AgSb2Te3 (space group Immm), Sb-121 Moessbauer spectrometry by r²SCAN+rVV10 → Sb isomer shift relative to InSb -5.00 mm/s, Sb quadrupole interaction eQV_zz 6.45 mm/s, antimony electric field gradient (V_zz) -14.7 ×10²¹ V/m², electric field gradient asymmetry η at the antimony nucleus 0.02